Simulation summary

Within HSE06+D3(BJ), TaNbPt$_{2}$Se$_{6}$Te$_{2}$ (P3m1) (m/n superlattice, m = 2, n = 2) is found to have a density of states within about 0.4 eV of the Fermi level of 0.283 states/eV per atom.
inverse Heusler Fe$_{2}$CoGe was studied in GGA-PBEsol (remark: doubtful: two programs disagree under PBEsol), where its reflectance at 589 nm equals 61.43 % and its extinction coefficient at 589 nm equals 3.845.